Within PBEsol on HSE06 geometries, Ti on the Hf site paired with Y on the Zr site (Ti$_\text{Hf}$–Y$_\text{Zr}$) in ordered Hf$_{0.5}$Zr$_{0.5}$O$_2$ (No. 7) (polar orthorhombic phase, Hf and Zr in alternate (001) planes, charge 0, spin 1/2, about C1 symmetry, nucleus: Hf with 7 O at 2.09 to 2.25 Å, 2.11 Å from the atom with the most spin) (remark: hardly checked against measurements for such a metal; a lower, rearranged state exists; the isotropic part lacks core polarization) is found to have an isotropic component of the ¹⁷⁷Hf hyperfine tensor of -12.4 MHz and a dipolar ¹⁷⁷Hf hyperfine coupling constant T (A∥ = a$_{iso}$ + 2T) of -0.22 MHz.
Within DFT-HSE06, F on the O site paired with Y on the Hf site (F$_\text{O}$–Y$_\text{Hf}$) in m-hafnium(IV) oxide (charge -1, spin 1/2, on the O site with 3 Hf at a mean 2.08 Å, about C1 symmetry, nucleus: Hf with 6 O at 2.07 to 2.27 Å and 1 F at 2.16 Å, with the most spin) (remark: hardly checked against measurements for such a metal; the orbital term is left out, and may be large; the isotropic part lacks core polarization) is found to have an isotropic component of the ¹⁷⁷Hf hyperfine tensor of -10.6 MHz and a dipolar ¹⁷⁷Hf hyperfine coupling constant T (A∥ = a$_{iso}$ + 2T) of 7.40 MHz.